crystal & space group & system & method & remark & result \\
\hline
TaTiN$_2$ & #141 & platinum incorporated on the nitrogen sublattice, chemically ordered alloy & DFT-r2SCAN & - & Bader charge on Pt -1.37 e; Pt site moment, m(Pt) 0 μ_B; defect relaxation volume 16.3 Å^3; minimum Pt-Ti distance 2.35 Å; minimum Pt-Ta distance 2.45 Å; minimum Pt-N distance 2.95 Å \\
extra Pt atom in organosilicate glass (SiCOH), CH$_2$ bridge fraction 25% & - & net charge +2, mean of per-cell minimum-energy sites & DFT-r2SCAN & the glass is a bond-switching model & Bader charge of Pt -0.46 e; N↑ − N↓ 0.0 μ_B \\
Ta2N & P-31m & Pt migration by the interstitial mechanism & DFT-r2SCAN & - & net Bader charge of the Pt atom in the transition state -1.34 e; μ(Pt) at the transition state 0 μ_B; V$_{rel}$ (saddle point) 19.9 Å^3; minimum Pt-Ta distance at the transition state 2.29 Å; minimum Pt-N distance at the transition state 2.76 Å \\